antipolar Pbca-Hf0.5Zr0.5O2 with 3.12% of the host cations replaced by barium and 1.56% of the oxygen sites left vacant to compensate, clamped to the polar phase's (001) plane at +3% biaxial strain, in its own lowest orientation, one quasi-random Zr16Hf15BaO63 cell
functional: HSE06 on r2SCAN+rVV10 geometries
remark: not checked against measurements
computed band gap E_g (counting any defect levels): 5.4 eV

Zn-Zr co-doped h-BN-like AlN (8.33% Zn, 8.33% Zr of cation sites), constrained to be planar, clamped to the wurtzite phase's (0001) plane at -2% biaxial strain, one quasi-random Al40Zn4Zr4N48 cell
functional: PBEsol
remark: the same calculation in HSE06 missed its lab check
computed band gap E_g (counting any defect levels): 1.8 eV